DFT results

RPBE gives Mn substituting for Ru at the coincidence interface of RuAl(110) with Ta-terminated WC-type TaN(0001) (one solute atom per 1.51 nm², matched at 6:10 surface cells, rotated by 24.7°, TaN strained by 1.6% and -0.5%) (remark: not checked against measurements; an idealized interface, with no sites tried inside the TaN) a solute segregation energy to the energetically preferred site from a substitutional site in bulk RuAl (negative if bound) of 0.09 eV.